r²SCAN predicts that a Ga atom (bonded to 4 O; 3.02 Å from the defect) at interstitial H (charge +1; as a hydroxyl; nearest metals In at 2.6 Å, Ga at 2.7 Å, Zn at 2.7 Å, Zn at 2.8 Å and Ga at 3.0 Å) in amorphous InGaZnO4 (remark: such values missed their lab check; a learned potential made the glass) has a NQCC C_Q for Ga-71 of 24.0 MHz and an EFG tensor asymmetry of 0.78.